Calculated properties

## Ba4Mn2PtO10 (Cmce)
r2SCAN+U results
calculated least direct gap slope with log volume: -1.65 eV
log moment slope with log volume: 0.37
hydrostatic bulk modulus: 105 GPa

## SrTe2F11 (No. 72)
DFT-r2SCAN results
calculated least direct gap slope with log volume: 2.22 eV
log moment slope with log volume: 0.08
hydrostatic bulk modulus: 34.3 GPa